First-principles data

compound & space group & case & functional & remark & result \\
\hline
W(110) (clean surface) & - & ordered monolayer of the alkyne C14H26 (R-C≡CH → RCC* + ½ H2, R = dodecyl), grafting density 4.72 molecules/nm², 1 per simulation cell & rev-vdW-DF2 & - & tail gauche bond count 0 per cell; average number of bonds between adsorbate and surface, N$_{b}$ 6 per molecule; mean C_ads–W_surf bond length 2.23 Å \\
SiH$_{2}$I$_{2}$* dissociation to SiHI$_{2}$* + H* over the Ru/Si-terminated CsCl-type RuSi(110) slab & - & - & rev-vdW-DF2 & the barrier may be too low, as DFT didn't follow the whole path; it probably has a faster way to split; the saddle is mainly another motion than the bond's breaking & d$_{TS}$(Si-H), breaking bond 3.05 Å; absolute value of the transition-state imaginary frequency, frozen slab 20 1/cm; net charge on the adsorbate at the saddle point (Bader partitioning) -0.24 e; ZPE correction to E$_{a}$,fwd -0.03 eV \\
pair of neutral Al and Co atoms in vacuum & - & lowest electronic state found, head-on collision, vs. center-of-mass energy & scalar-relativistic PBE0 & not checked against measurements & apsis of the collision at 1 eV 1.699 Å; apsis of the collision at 3 eV 1.569 Å; apsis of the collision at 10 eV 1.357 Å; apsis of the collision at 30 eV 1.119 Å; apsis of the collision at 100 eV 0.875 Å; apsis of the collision at 300 eV 0.659 Å \\
Si$_{0.75}$Ge$_{0.25}$(001)/SiO$_{2}$ heterostructure with the Si$_{0.75}$Ge$_{0.25}$ epitaxially strained to Si & - & Si atom (bonded to 1 O at 1.68 Å and 2 Si at 2.37 to 2.41 Å; 1.4 Å from the defect's centre; 0.6 Å into the Si0.75Ge0.25 from the interface) at an O vacancy (charge 0; 0.2 Å into the Si0.75Ge0.25 from the interface) in a stack & r2SCAN ΔSCF on HSE06 geometries & atoms' shifts narrowly missed their lab check; one small model of the interface; the alloy is an ordered stand-in; the frozen core made Si's shifts 12% too large in test molecules & Si 2p BE shift vs. the same atom without the defect -0.73 eV \\
(La, Mo) co-doped monoclinic ZrO$_{2}$ (P21/c) with 6.25% La and 3.12% Mo on the cation sites & - & cell and ions relaxed to zero stress, single Zr$_{29}$La$_{2}$MoO$_{64}$ SQS cell & DFT (LDA) & not checked against measurements & pseudocubic short-axis length 5.117 Å; intermediate pseudocubic lattice parameter 5.213 Å; largest pseudocubic lattice parameter 5.254 Å \\
reaction Ru(chd)* → Ru(cyclo[CH2CHCHCHCHCH])* + H* on Ru(0001) & - & chd: 1,3-cyclohexadiene & rev-vdW-DF2 & this method puts whole depositions too far uphill & reaction energy with each species adsorbed separately -0.44 eV \\
Ag single atom on free-standing 1L 1H-MoS$_{2}$ with an opposite-face S divacancy at minimum separation, at 2% biaxial tensile strain & - & - & rev-vdW-DF2 on r2SCAN+rVV10 geometries & not checked against measurements & out-of-plane migration barrier through the layer from the landing site 2.86 eV \\
SiH$_{4}$ adsorbate on the clean (100) surface of nickel & - & coverage 1.04 per nm², reacted: split into SiH (on Ni) and 3 × H (on Ni), 3 Si-H bonds opened & vdW-DF2 & - & shortest adsorbate–surface Si–Ni distance 2.29 Å \\
WSi2 & I4/mmm & (213) surface, axes: 3.2 × 3.2 × 7.9 Å & optB88-vdW//rev-vdW-DF2 & not checked against measurements & surface formation energy 2.48 J/m^2 \\
La-doped m-Hf$_{0.5}$Zr$_{0.5}$O$_{2}$ (P21/c), 6.25 cat% La, with 1.56% compensating O vacancies & - & in-plane lattice fixed to the polar phase's (111) plane at 0% biaxial strain, most stable orientation of this phase, one Hf$_{15}$Zr$_{15}$La$_{2}$O$_{63}$ special quasirandom structure & HSE06 on r2SCAN+rVV10 geometries & not checked against measurements; the monoclinic phase is strongly distorted & energy relative to the polar orthorhombic Pca2_1 film 76.2 meV per formula unit \\
a-Al$_{2}$O$_{3}$/a-InGaZnO$_{4}$ interface with a nearby oxygen vacancy & - & 2.5 Å into the amorphous InGaZnO4 from interface 2, total charge +2, reaction: H in the O vacancy + H on a nearby anion → the vacancy + H2 & r2SCAN + transition-state theory with a kT/h prefactor & one path at one site in one model; an end point may not be fully relaxed; the reactants have a lower arrangement; not checked against measurements & log10 of the ZPE-corrected forward rate constant in s⁻¹ at 125 °C 1.9; log10 of the ZPE-corrected forward rate constant in s⁻¹ at 400 °C 6.6 \\
PH$_{3}$ on fluorinated m-HfO$_{2}$(-111), surface F density 18.3 × 10¹⁴ cm⁻² & - & molecular adsorption, coverage 0.76 nm⁻² & HSE06-D3//r2SCAN+rVV10 & not checked against measurements; the surface is metastable, as it has a lower form; a bond of the surface opens & electronic adsorption energy ΔE$_{ads}$, exothermic negative -0.80 eV \\
In-Ga-Zn oxide (amorphous, 2:1:1 metal atomic ratio) & - & O atom (bonded to 1 In and 3 Zn; 3.90 Å from the defect) at interstitial H (charge -1; as a hydroxyl; nearest metals Ga at 2.3 Å, Ga at 2.4 Å, Zn at 2.6 Å, Zn at 2.6 Å and Zn at 2.6 Å) & HSE06 on r2SCAN geometries & such values missed their lab check; a learned potential made the glass; it may ionize in a larger cell; metals trap two of the electrons, and in HSE06 such forms are almost never as stable as charge +1 & electric quadrupole coupling constant C_Q of the O-17 nucleus -2.64 MHz \\
TiSi$_{2}$(001) (Strukturbericht C54, clean surface) & - & S atom (bonded to 2 H, and to Ti of the surface) of intact adsorbed H2S, θ = 0.64 nm⁻² & r2SCAN+rVV10 & the thin slab distorts; the surface is metastable, as it has a lower form; at best metastable, as a reacted form is lower & bond length d(S-H) 1.35 Å; length of the S-Ti bond to the substrate 2.61 Å; height relative to the topmost heavy atom of the surface before adsorption 2.6 Å \\
zinc-blende SiGe & F-43m & interstitial Fe, an ordered alloy, charge 0, spin 1, about Td symmetry & DD-PBE0 on HSE06 geometries & - & total spin-up minus spin-down population of the Fe atoms 2.10 electrons; total spin-up minus spin-down population of the Ge atoms -0.17 electrons; total spin-up minus spin-down population of the Si atoms 0.07 electrons \\
ion-pair production in the gas phase (e + SiCl$_{2}$I → SiClI⁺ + Cl⁻ + e) & - & - & B2GP-PLYP-D3(BJ)//ωB97X-D3(BJ) & not checked against measurements & thermodynamic threshold (T = 0 K) 8.38 eV \\
RhCl(CO)2 adsorbed on Rh(111) precovered with 3.0 Cl per nm² & - & 1.01 nm² cell & rev-vdW-DF2 & - & net adsorbate charge (Bader partitioning of the electron density) -0.52 e; change in surface work function after adsorption 0.32 eV; highest harmonic vibrational frequency of the adsorbate 1814 1/cm \\
gas-phase dissociation EtPO3H2 → CH3CH2P(O)OH + OH & - & parent molecule: ethylphosphonic acid & ωB97M-V//ωB97X-D3(BJ) & not checked against measurements & 0 K bond dissociation energy 5.12 eV \\
substitutional potassium on an titanium site in a-Ti$_{42}$C$_{17}$N$_{41}$ & - & site average & PBEsol on r2SCAN geometries & not checked against measurements; a learned potential made the glass; some hops differ from the host atom's; only 1 site gave a value; sites were chosen for an easy hop of the host's atom & relative activation energy for vacancy hopping vs Ti (barrier difference less binding) -1.00 eV \\
c-BN & - & hafnium substitutional on boron & DFT-r2SCAN & this charge state isn't settled & nearest-neighbour Hf–N distance, charge state 0 1.87 Å; displacement of Hf from the lattice site in charge state 0 0.17 Å \\
a-In-Zn-O (cation ratio In:Zn = 1:3) & - & O atom (of a hydroxyl; neighbours Zn at 2.09 Å (which has 4 O), In at 2.24 Å (6 O), In at 2.26 Å (6 O); H at 0.976 Å; 0.98 Å from the defect) at interstitial H (charge -1; as a hydroxyl; nearest metals Zn at 2.2 Å, Zn at 2.3 Å, In at 2.5 Å, In at 2.6 Å and In at 2.6 Å) & HSE06 ΔSCF on r2SCAN geometries & a learned potential made the glass; it may ionize in a larger cell; metals trap two of the electrons, and in HSE06 such forms are almost never as stable as charge +1; includes a lasting rearrangement of the glass; without the cell's charged background, about 0.2 eV higher per unit of positive charge & O 1s XPS binding energy shift vs. the mean over O atoms in the defect-free film 0.87 eV \\
dimerized Si(100) (2×1) with a single Cl chemisorbed on every dimer atom & - & one impact of a neutral 25 eV Ar atom, incident along the normal, aimed at a point 0.1 Å from the highest Si atom, on a line that passes 0.75 Å from Cl 1.9 Å above the top and 0.10 Å from Si at the top, slab at 0 K, depths below the host's highest atom, negative above it & r2SCAN molecular dynamics & one trajectory, not a mean & increase in potential energy at t = 1.2 fs -0.01 eV; increase in potential energy at t = 7.1 fs 0.08 eV; increase in potential energy at t = 13 fs 1.09 eV; increase in potential energy at t = 19.3 fs 6.33 eV; increase in potential energy at t = 23.8 fs 10.74 eV; increase in potential energy at t = 29.6 fs 7.75 eV \\
AlCl3 on the Co(0001) surface covered by one monolayer of H occupying fcc threefold hollows & - & coverage 1.19 per nm², intact & rev-vdW-DF2 & not checked against measurements & adsorption energy with respect to 1/2 Al$_{2}$Cl$_{6}$(g) 0.13 eV \\
hydroxylated w-ZnO(0001) with a bridging OH coverage of 5.6 nm⁻² & - & C atom (in C2H5S; bonded to 3 H and C) of the adsorbed product of the step OH* + EtSH → SEt* + H2O, θ = 0.92 nm⁻² & r2SCAN ΔSCF on r2SCAN+rVV10 geometries & its lab check passed, but had no case like this; the slab has an unscreened polarization field; the slab's own field lowers the top's lines by roughly 0.2 eV against the substrate's; the product may have lower forms & E$_{B}$(C 1s) (adsorbate-free surface E$_{vac}$ = 0, calibrated to one experimental line) 288.82 eV \\